Simulation summary

A C atom (in C2H7N, which has no bond to the surface; bonded to 3 H and N; one of 2 alike) of reacted Zr(NMe2)4 (split into C6H18N3Zr (on Hf and O) and C2H7N (with H from the slab, with no bond to the surface)) on hydroxylated m-HfO2(-111) slab with 2.3 singly coordinated and 2.3 bridge-bonded OH groups per nm² of surface (at a coverage of 0.76/nm²) was studied in r²SCAN on r²SCAN+rVV10 geometries (remark: other products may be lower), where its C Bader charge (ground state) equals 0.47 e, its final-state Bader charge of C, including the core-hole charge equals -0.74 e, its Bader electron gain ΔN of the adsorbate in response to core ionization (overestimates the transferred charge) equals 0.09 and its spread of the C 1s initial-state shifts across like atoms (highest minus lowest) equals 0.22 eV.